Calculated properties

Compound	Symmetry	Case	Theory	Remark	ΔE_f [eV/atom]
ZrTaCo2Ni2	Imm2	-	hybrid DFT (HSE06)	doubtful: it includes the strain energy of another functional's geometry	0.0
Mn8Ga3Ge	Amm2	-	hybrid DFT (HSE06)	doubtful: it includes the strain energy of another functional's geometry	0.0
FeRhPd	P4/nmm	-	hybrid DFT (HSE06)	doubtful: it includes the strain energy of another functional's geometry	-0.3
PtSeTe	P-3m1	2D sheet, 1 layer	rev-vdW-DF2	-	-0.3
RuCo3NiAg3	P1	-	hybrid DFT (HSE06)	doubtful: it includes the strain energy of another functional's geometry	0.2
Ag4Zn2TiGeSe8	C2	-	DFT (r2SCAN)	-	-0.5
Hf2TaTiO8	C222	-	SevenNet-l3i5 (machine-learned potential)	-	-3.2
Sc2Ag2Cr3WO16	P-4m2	-	MS0	doubtful: it includes the strain energy of another functional's geometry	-2.0
MoIr2	Pnma	-	r2SCAN+SOC	doubtful: it includes the strain energy of another functional's geometry	-0.4
ThNp3O4Se4	I4mm	-	MACE-MPA-0 (machine-learned potential)	-	-2.4
Tl2PtCl4Br2	I4/mmm	-	PET-MAD-S 1.6 (machine-learned potential)	-	-1.0
Rb2CaSn2Se4	C2/m	-	DFT (r2SCAN)	-	-1.2
scheelite erbium orthovanadate	-	-	DFT-PBEsol	-	-2.9
V2Pt3S3Se7	Cm	-	r2SCAN+D3(BJ)-ATM	doubtful: it includes the strain energy of another functional's geometry	-0.6
Al2In4N4SbP	Cm	-	DFT-PBEsol	-	-0.2
BaSrBi4O12	C2/m	-	vdW-DF	doubtful: it includes the strain energy of another functional's geometry	-1.4
Ba2Pt4InSn	P-3m1	-	DFT-PBEsol	-	-0.7
Mg3Ni2PdGa3	P-6	-	DFT-PBEsol	-	-0.4
hexagonal perovskite Ba5Ta4O15	-	-	MACE-MPA-0 (machine-learned potential)	-	-3.2
Mo2CoRh3Cu2	C222	-	DFT (r2SCAN)	-	0.0
Ca2Pt2Ge	Fdd2	-	hybrid DFT (HSE06)	doubtful: it includes the strain energy of another functional's geometry	-1.0
Pt4Au	I4/m	-	DFT-PBEsol	-	0.1
Ba2Au3Ge	Pmm2	-	WC	-	-0.7
In2Al4Te5Se	Cm	-	PET-OMAD-S+D3(BJ) (machine-learned potential)	-	-0.3